DFT results

Hf2Ge (space group No. 140) | r2SCAN+rVV10 | particle elongation (Gibbs–Wulff construction): 1 | flatness of the equilibrium crystal shape: 1.059 | average surface energy of the equilibrium crystal shape: 2.35 J/m^2 | energy of formation for a particle 5 nanometres in size: -0.396 eV per atom | Wulff shape sphericity Ψ: 0.96
NiAs-type titanium monoarsenide (space group No. 194), (20-21)-oriented surface | PBEsol | work function φ: 3.9 eV
Rh7Pt3 (space group No. 12), point defect V_Pt^0, Pt-rich | r2SCAN | formation energy E_f: 1.6 eV
dithallium sulfide (Tl2S) (space group No. 157) | HSE06 | calculated lowest direct bandgap: 1.60 eV [experiment: Tl2S (R-3): band gap 1.0 eV (approximate)]
RbInTe2 (space group No. 140) | DD-RSH-CAM with spin-orbit coupling | calculated energy gap: 2.0 eV
Sr16CuNi15O48 (space group P-1) | r2SCAN+U | cell volume per atom: 12 A^3/atom
dibismuth triselenide (Bi2Se3) (space group No. 166) | LDA | D_calc: 8.00 g/cm³ | E_hull (compound itself excluded from the hull): -65 meV/atom | DOS at the Fermi level: 0.00 per eV per atom [experiment: density 7500 kg/m³]
SrCaGe (space group No. 62) | a search for surface states (r2SCAN) (remark: may differ on a face or cut of like energy) | calculated in-gap extent of unoccupied surface states below the bulk CBM: 0.35 eV | calculated in-gap extent of occupied surface states above the bulk VBM: 0.00 eV | calculated portion of the bandgap spanned by surface states: 0.35 eV
C12F12 (space group No. 176) | derived from HSE06, and from the study of self-trapping (r2SCAN+rVV10, with the carrier's self-interaction removed), with any spin-orbit correction | calculated bandgap with any SOC correction, minus the depth of the hole polaron level: 2.47 eV
Cs6Ge2O7 (space group No. 14) | r2SCAN | bulk modulus K: 34 GPa
AgCuAl2Te4 (space group No. 82) | r2SCAN | cell volume per atom: 29 A^3/atom
MnNi3Ga (space group No. 15) | r2SCAN | particle elongation (Gibbs–Wulff construction): 1.073 | flatness of the equilibrium crystal shape: 1.01 | average surface energy of the equilibrium crystal shape: 1.92 J/m^2 | energy of formation for a particle 5 nanometres in size: -0.101 eV per atom | Wulff shape sphericity Ψ: 0.94
cesium lanthanum double tungstate (CsLaW2O8) (space group No. 126), point defect Nb_W | r2SCAN, against HSE06's band edges | donor ionisation energy (EC − ED): 4.46 eV | deepest defect energy level (above the VBM or below the CBM, whichever is closer): 1.59 eV | acceptor ionization energy: 1.59 eV | classical barrier for nonradiative carrier capture: 3.91 eV | acceptor PL peak energy: 3.78 eV
ScPd (space group No. 221) | PBEsol | net magnetic moment μ: 0.0 μ_B/atom
barium zirconium borate (BaZr(BO3)2) (space group No. 167) | the study of doping limits (r2SCAN, against HSE06's band edges) | EC − EF at the n-type doping limit: 0.99 eV
scheelite hafnium germanate, (001)-oriented surface | r2SCAN+rVV10 | depth of the conduction band minimum below the vacuum level in semilocal DFT: 3.07 eV | semilocal IP: 8.09 eV
Ga4Al4SnSb6Te (space group No. 216), no spin | r2SCAN+rVV10 | D_calc: 4.88 g/cm³ | E_coh: 3.32 eV per atom
HfRhSi (space group No. 62), dilute solid solution of calcium | r2SCAN | enthalpy of solution of Ca: -0.13 eV | Ca solution enthalpy at saturation: 0.89 eV | misfit volume of Ca: 5.7 Å^3
Sr2PtTiO6 (space group No. 87) | HSE06 | net magnetic moment μ: 0.0 μ_B/atom
MgZr3Os2 (space group No. 123) | r2SCAN+rVV10 | net magnetic moment μ: 0.0 μ_B/atom
CaTi2SnO6 (space group No. 38) | HSE06 | calculated lowest direct bandgap: 2.89 eV | calculated SOC-corrected band gap: 2.89 eV
schneiderhöhnite (Fe4As5O13) | r2SCAN+U | D_calc: 4.44 g/cm³ | E_hull (compound itself excluded from the hull): -10 meV/atom [experiment: density 4.3 g/cm³ (schneiderhöhnite)]
α-aluminum(III) oxide (space group No. 167), point defect Ni_Al | the study of a defect in DD-RSH-CAM (with r2SCAN's lattice and size correction) | DD-RSH-CAM donor transition level below the conduction band minimum: 8.66 eV | acceptor charge transition level (CTL) of the defect above EV in DD-RSH-CAM: 2.30 eV | DD-RSH-CAM energy separation between the deepest defect level and the nearer of the VBM and CBM: 2.30 eV
β-calcium orthosilicate (space group No. 14) | DD-r2SCANH | calculated energy gap: 8.5 eV